First-principles data

With LAK on r2SCAN geometries, we obtain for an In atom (bonded to 6 O at 2.05 to 2.34 Å) in amorphous InGaZnO4 with a low mass density of 5.24 g cm⁻³ (defect-free, quenched sample 5) (remark: such values missed their lab check, which had only other elements; a learned potential made the glass) a ¹¹⁵In nuclear quadrupole coupling constant (C_Q) of -287 MHz.